Simulation summary

Cs6H4IBr in C2/m by PBEsol => ε(0) 8
Ga4CO4 in I-4, +1.5% uniaxial strain along [110] by PBEsol => ε(0) 8
Sr3Ga3Ge2SbO14 in P321, -1.5% biaxial strain in the (0001) plane by r2SCAN => ε(0) 14
BaCdS2O8 in R-3, on the lattice of BaMgS2O8 by r2SCAN => ε(0) 7
MgV2O6 in C2/m by r2SCAN (remark: doubtful: a label or description may not fit the structure that was computed) => ε(0) 11
FrYTe2 in P63/mmc by PBEsol => ε(0) 14
Al6P5As in Pmm2 by PBEsol (remark: doubtful) => ε(0) 11
ordered Cd0.5Zn0.5Te in Pmc21, +4.5% shear strain between [100] and [001] by PBEsol (remark: doubtful) => ε(0) 11